Formula & Symmetry & System & Theory & Result \\
\hline
HfZr2TiO8 & I-42m & +3% uniaxial strain along [100] & SevenNet-l3i5+D3(BJ) (machine-learned potential) & energy relative to the unstrained cell 8.332 meV/atom; uniaxial stress, positive in tension 8.129 GPa \\
Ga$_{5}$InN$_{6}$ & Cm & -1% biaxial strain parallel to (001) & SevenNet-0 (machine-learned potential) & energy relative to the unstrained cell 2.188 meV/atom; mean in-plane stress, positive in tension -2.856 GPa \\